Computed values

At the HSE06 + spin-orbit coupling level, electrons in InAsS4 (I-4) shows a thermopower at 600 K for a doping level of 1e+18 cm⁻³ of -558 μV K⁻¹, a thermopower at 600 K for a doping level of 1e+19 cm⁻³ of -362 μV K⁻¹, a thermopower at 600 K for a doping level of 1e+20 cm⁻³ of -177 μV K⁻¹ and a thermopower at 600 K for a doping level of 1e+21 cm⁻³ of -73 μV K⁻¹.

According to r2SCAN + spin-orbit coupling, alpha-PbO (P4/nmm) has an undoped Seebeck coefficient at 900 K in the density-of-states scattering model of -811 μV K⁻¹.

According to HSE06, Be<sub>3</sub>Mn<sub>4</sub>Si<sub>3</sub>O<sub>12</sub>Se (P-43n) has an ε<sub>inf</sub> of 3.05, an index of refraction of 1.75, a birefringence of 0.000, a reflectivity below the band gap of 0.074 and an α<sub>el</sub> of 28.2 Å³ per formula unit.

At the r2SCAN level, CsZn₄(BO₃)(PO₄)₂ (P2₁/m) shows a static k value of 6.5.

According to r2SCAN+U and HSE06, CrSnVO<sub>6</sub> (P4<sub>2</sub>nm) has an elastic modulus c<sub>11</sub> of 272 GPa, an elastic modulus c<sub>12</sub> of 196 GPa, an elastic modulus c<sub>13</sub> of 154 GPa, an elastic modulus c<sub>33</sub> of 462 GPa, an elastic modulus c<sub>44</sub> of 110 GPa and an elastic modulus c<sub>66</sub> of 220 GPa.

According to r2SCAN+U, BaNi(SO<sub>4</sub>)<sub>2</sub> (C2/m) has a cell volume per atom of 13.7 Å³ per atom.

According to r2SCAN+U and HSE06, Ca₂CoTaO₆ (P2₁/m) has a highest polar LO phonon frequency of 769 1/cm.

According to r2SCAN+rVV10 and r2SCAN, Ag<sub>2</sub>InAlTe<sub>4</sub> (I-4) (remark: signs depend on the cell's orientation) has a piezoelectric modulus e<sub>14</sub> of -0.13 C m⁻², a piezoelectric modulus e<sub>15</sub> of 0.01 C m⁻², a piezoelectric modulus e<sub>31</sub> of -0.01 C m⁻² and a piezoelectric modulus e<sub>36</sub> of -0.05 C m⁻².

According to r2SCAN, CuAu-ordered Ga2AsP (P-4m2) (remark: signs depend on the cell's orientation) has an ionic Pockels coefficient r51 of 0.67 pm/V and an ionic Pockels coefficient r13 of 0.69 pm/V.

At the r2SCAN+rVV10 level, RbAuS (Cmcm) (T = 300 K) shows a median group velocity v<sub>g</sub> of the heat carriers in the most thermally resistive direction of 1.0 km s⁻¹ and a median lifetime of phonons carrying heat along the worst-conducting direction of 8.6 ps.

At the HSE06 + spin-orbit coupling level, Ag<sub>2</sub>InAlSe<sub>4</sub> (I-4) shows an intrinsic electrical conductivity in the a direction divided by the relaxation time at 900 K of 0.00037 ×10¹⁸ per Ω m s and an undoped conductivity σ along lattice vector c divided by scattering time τ at 900 K of 0.00037 ×10¹⁸ per Ω m s.

At the r2SCAN + spin-orbit coupling level, Sb<sub>2</sub>TeS<sub>2</sub> (R-3m) (remark: The undoped crystal's own electrons and holes change the coefficient by 10 μV/K or more up to 10¹⁸ per cm³ at 600 K and up to 10¹⁹ at 900 K, and the second set's often at heavier doping and lower temperature too. Those values, of which some even have their sign reversed, hang on the gap, and on giving electrons and holes the same relaxation time. r2SCAN usually makes a gap too narrow. HSE06 gives these bands a gap of 1.08 eV) shows an equilibrium electron-hole pair density of the undoped crystal at 600 K of 5.4e+16 cm^-3 and an equilibrium electron-hole pair density of the undoped crystal at 900 K of 1.8e+18 cm^-3.

At the r2SCAN level, HfZr<sub>2</sub>Ni<sub>4</sub>Sb<sub>4</sub> (I-42m) (T = 300 K) shows a force from third-order IFCs as % of that from second-order IFCs at classical thermal displacements of 13, a percentage contribution of four-phonon processes to the scattering of heat-carrying phonons of 3 and a percentage of lattice thermal conductivity from wave-like tunnelling of 2.

At the r2SCAN level, SrCaGa4O8 (Imm2) shows a ν of the strongest IR band of 648 1/cm, a band strength A of the most intense IR absorption of 867 km/mol, a ΣI_IR of 7654 km/mol and a highest polar LO phonon frequency of 825 1/cm.

At the r2SCAN and HSE06 level, NaNd<sub>2</sub>OsO<sub>6</sub> (P2<sub>1</sub>/c) shows an ε<sub>inf</sub> of 4.39, an ionic permittivity of 11.7, an index of refraction of 2.10, a birefringence of 0.059, a reflectivity below the band gap of 0.125 and an α<sub>el</sub> of 16.5 Å³ per formula unit.

At the r2SCAN+rVV10 level, MgCd<sub>3</sub>Te<sub>4</sub> (Amm2) shows a specific heat c<sub>v</sub> at 298 K of 0.221 J/(g K).